First-principles data

| crystal | space group | functional | minimum optical phonon frequency ω_min at the Γ point (imaginary modes negative) [cm-1] | e-ph resistivity at 300 K (I ∥ ab) [μΩ·cm] | phonon resistivity ρph parallel to c at T = 300 K [μΩ·cm] | electron-phonon coupling parameter | electron mean free path at 300 K [nm] |
|---|---|---|---|---|---|---|---|
| Ca3ZnAl3Cd2 | P-62m | DFT (PBEsol) | 76.30 | 20.85 | 16.54 | 0.299 | 9.277 |